Calculations on one impact of a neutral 25 eV Ar atom on reconstructed variant of F-bearing amorphous SiO2 (incident along the normal, aimed at a point 0.1 Å from the highest atom, which is F, on a line that passes 0.10 Å from F 0.8 Å above the top and 1.02 Å from Si 0.4 Å below the top, slab at 0 K, depths below the host's highest atom, negative above it) with r²SCAN molecular dynamics (remark: one trajectory, not a mean; a learned potential made the glass) yield a distance from the projectile to its nearest atom (at 109.3 fs) of 2.80 Å, a distance from the projectile to its nearest atom (at 309.9 fs) of 3.11 Å, a distance from the projectile to its nearest atom (at 513.9 fs) of 2.71 Å, a distance from the projectile to its nearest atom (at 708.9 fs) of 2.81 Å and a distance from the projectile to its nearest atom (at 945.9 fs) of 3.53 Å.